* Ag2CdSiSeS3 [Pmn21, #31]: r2SCAN net spin moment 0.00 μ_B/atom
* Mg5Pt3 [P63/mcm]: r2SCAN net spin moment 0.00 μ_B/atom
* vanadium monoxide (VO) [Pmmn, #59]: HSE06 net spin moment 0.00 μ_B/atom
* Lu7Y8CoO16(O2)8 [Cm, #8]: r2SCAN (remark: the magnetic order is undecided) net spin moment 0.08 μ_B/atom
* CaZnPb [P63mc, #186]: r2SCAN net spin moment 0.00 μ_B/atom
* Pt2CdSb [Pbcm, #57]: r2SCAN+rVV10 net spin moment 0.00 μ_B/atom
* Co2AlGe2 [P-3m1, #164]: r2SCAN net spin moment 0.00 μ_B/atom
* ZrRh3B [Pm-3m]: r2SCAN+rVV10 net spin moment 0.00 μ_B/atom
* Li3LaAs2 [P-3m1, #164]: r2SCAN+rVV10 net spin moment 0.00 μ_B/atom
* Pd5AgSi [P4/mmm, #123]: r2SCAN+rVV10 net spin moment 0.00 μ_B/atom
* GeVO(PO4) [Pna21, #33]: HSE06 net spin moment 0.00 μ_B/atom
* Li2CuCo2O6 [C2/m, #12]: r2SCAN+U net spin moment 0.00 μ_B/atom
* Fe7Al3 [R-3m, #166]: r2SCAN net spin moment 1.71 μ_B/atom
* ZnAl4As4Se [R3m]: r2SCAN+rVV10 net spin moment 0.00 μ_B/atom
* NaYZnWO6 [P21, #4]: r2SCAN net spin moment 0.00 μ_B/atom
* LiTl7Ti8W8O40F8 [Cm, #8]: r2SCANh net spin moment 0.00 μ_B/atom
* SbTe2 [P-3m1, #164]: vdW-DF-cx net spin moment 0.00 μ_B/atom
* GdAuZn2 [Cmcm, #63]: PBEsol net spin moment 1.81 μ_B/atom
* Sc4P3Te [P63/mmc]: r2SCAN+rVV10 net spin moment 0.00 μ_B/atom
* Pd4SnSb [Pnma]: r2SCAN net spin moment 0.00 μ_B/atom
* W3Si4 [I4/mmm, #139]: r2SCAN+rVV10 net spin moment 0.00 μ_B/atom
* inverse spinel NiFe2O4 [Imma]: r2SCAN+rVV10 net spin moment 0.29 μ_B/atom [experimental value: NiFe2O4 (inverse spinel, Fd-3m): saturation moment per atom = 0.329 μB (extrapolated to 0 K)]
* HfTi6Mn2 [C2/m]: r2SCAN net spin moment 0.00 μ_B/atom
* Ba4Zr3O10 [I4/mmm, #139]: r2SCAN net spin moment 0.00 μ_B/atom